Simulation summary

Formula; Case; Method; Remark; Result
LaAlO3 (amorphous); one Kr atom, most stable site in a single supercell, center 2.18 Å from the nearest unperturbed host atom, shortest guest–host distance d(Kr–O) = 2.83 Å, static; r2SCAN+rVV10; "a learned potential made the glass; bonds of the glass change; the energy may include a settling of the glass"; "highest harmonic normal-mode frequency of the gas species with the glass network fixed 160 cm⁻¹; harmonic wavenumber ν̃ of the 2nd highest guest mode in a rigid glass matrix 110 cm⁻¹; rigid-host harmonic frequency ω of guest mode 3 (in descending order of frequency) 100 cm⁻¹"
amorphous CaMgSi2O6; one H2O molecule, at one cell's lowest site, centred 2.2 Å from the nearest atom of the undisturbed glass, closest contact H to O 1.43 Å, at rest; r2SCAN+rVV10; "a learned potential made the glass; for the intact gas, which may also react with the glass"; "highest harmonic normal-mode frequency of the gas species with the glass network fixed 3670 cm⁻¹; harmonic wavenumber ν̃ of the 2nd highest guest mode in a rigid glass matrix 2450 cm⁻¹; rigid-host harmonic frequency ω of guest mode 3 (in descending order of frequency) 1470 cm⁻¹; ω_harm of the guest (4th highest mode, fixed host) 1160 cm⁻¹; ω_harm of the guest (5th highest mode, fixed host) 810 cm⁻¹; ω_harm of the guest (6th highest mode, fixed host) 660 cm⁻¹"
GeSe2 (amorphous); one Cl2 molecule, most stable site in a single supercell, center 3.35 Å from the nearest unperturbed host atom, shortest guest–host distance d(Cl–Se) = 2.66 Å, static; r2SCAN+rVV10; "a learned potential made the glass; for the intact gas, which may also react with the glass; the gas is partly an ion, which semilocal DFT favours"; "highest harmonic normal-mode frequency of the gas species with the glass network fixed 290 cm⁻¹; harmonic wavenumber ν̃ of the 2nd highest guest mode in a rigid glass matrix 170 cm⁻¹; rigid-host harmonic frequency ω of guest mode 3 (in descending order of frequency) 160 cm⁻¹; ω_harm of the guest (4th highest mode, fixed host) 110 cm⁻¹; ω_harm of the guest (5th highest mode, fixed host) 100 cm⁻¹; ω_harm of the guest (6th highest mode, fixed host) 80 cm⁻¹"
borosilicate glass (Si30B8O72 model, Si:B = 15:4); one triplet O2 molecule, most stable site in a single supercell, center 3.13 Å from the nearest unperturbed host atom, shortest guest–host distance d(O–B) = 3.00 Å, static; r2SCAN+rVV10; "the glass is a bond-switching model; the search can miss sites where the gas takes an electron or reacts"; "highest harmonic normal-mode frequency of the gas species with the glass network fixed 1640 cm⁻¹; harmonic wavenumber ν̃ of the 2nd highest guest mode in a rigid glass matrix 100 cm⁻¹; rigid-host harmonic frequency ω of guest mode 3 (in descending order of frequency) 80 cm⁻¹; ω_harm of the guest (4th highest mode, fixed host) 60 cm⁻¹; ω_harm of the guest (5th highest mode, fixed host) 30 cm⁻¹"
Y2Si2O7 (amorphous); one Kr atom, at one cell's bottleneck, in a ring of 4 Y, 3 Si and 7 O atoms, centred 0.24 Å from the nearest atom of the undisturbed glass, closest contact Kr to O 2.57 Å, at the transition state; r2SCAN+rVV10; "a learned potential made the glass; bonds of the glass change; a lower path may be missing"; "highest harmonic normal-mode frequency of the gas species with the glass network fixed 210 cm⁻¹; harmonic wavenumber ν̃ of the 2nd highest guest mode in a rigid glass matrix 120 cm⁻¹"
amorphous Nb2O5; one H2O molecule, at one cell's bottleneck, centred 2.38 Å from the nearest atom of the undisturbed glass, closest contact H to O 1.65 Å, at the transition state; r2SCAN+rVV10; "a learned potential made the glass; bonds of the glass change; for the intact gas, which may also react with the glass; a lower path may be missing"; "ω_harm of the guest (7th highest mode, fixed host) 240 cm⁻¹; ω_harm of the guest (8th highest mode, fixed host) 210 cm⁻¹"
amorphous InGaZnO4; one Ar atom, at one cell's bottleneck, in a ring of 3 Ga, 2 In and 5 O atoms, centred 1.79 Å from the nearest atom of the undisturbed glass, closest contact Ar to O 2.47 Å, at the transition state; r2SCAN+rVV10; "a learned potential made the glass; bonds of the glass change; a lower path may be missing"; "highest harmonic normal-mode frequency of the gas species with the glass network fixed 330 cm⁻¹; harmonic wavenumber ν̃ of the 2nd highest guest mode in a rigid glass matrix 240 cm⁻¹"
ZrO2 (amorphous); one triplet O2 molecule, at one cell's bottleneck, in a ring of 5 Zr and 5 O atoms, centred 1.09 Å from the nearest atom of the undisturbed glass, closest contact O to O 2.15 Å, at the transition state; r2SCAN+rVV10; "a learned potential made the glass; bonds of the glass change; the search can miss sites where the gas takes an electron or reacts; for the intact gas, which may also react with the glass; the gas is partly an ion, which semilocal DFT favours; some of the gas's spin passes to the glass; one of the path's saddles is unconfirmed, so the barrier may be too low; a lower path may be missing"; "highest harmonic normal-mode frequency of the gas species with the glass network fixed 1210 cm⁻¹; harmonic wavenumber ν̃ of the 2nd highest guest mode in a rigid glass matrix 520 cm⁻¹; rigid-host harmonic frequency ω of guest mode 3 (in descending order of frequency) 280 cm⁻¹; ω_harm of the guest (4th highest mode, fixed host) 270 cm⁻¹; ω_harm of the guest (5th highest mode, fixed host) 240 cm⁻¹"